DFT results

RPBE on r²SCAN geometries gives vacancy-assisted Ir migration in TiSi in Pnma, #62 (on Ti's site, paired with a vacancy of Ti, axes b < c < a) (remark: not checked against measurements) an E$_b$(solute–vacancy), with E$_b$ > 0 for attraction of 0.51 eV.